DFT results

Sb substituting for S (6-fold site) in PbS2Sn (space group R3m, #160) (substituted fraction x = 1/14) was studied in HSE (remark: doubtful: it includes the strain energy of another functional's geometry), where its energy of substitution equals 1.47 eV.
Within HSE, Ba substituting for La in As4Cu3La2Pd (space group P-4m2, #115) (substituted fraction x = 1/8) is found to have an energy of substitution of 1.10 eV.